{"formula": "SrRhZnSi2", "sg": "I-4m2", "xc": "r2SCAN", "bare plasma frequency ωpl [eV]": 4.79, "Fermi-surface rms average of vF [×10⁵ m/s]": 5.51, "product of resistivity and mean free path [×10⁻¹⁶ Ω m²]": 12.5, "minimum plasma energy ħω_p [eV]": 4.77, "highest plasma frequency ωp in any direction [eV]": 4.84, "best-axis ρλ [×10⁻¹⁶ Ω m²]": 12.2}